First-principles data

crystal; space group; method; calculated Eg [eV]
YAg3P2S8; #15; HSE06; 3.00